DFT results

Task: estimate the PBEsol result for monoclinic MoHfZr4N6 (space group C2/m, #12).
Answer: compression modulus 171 GPa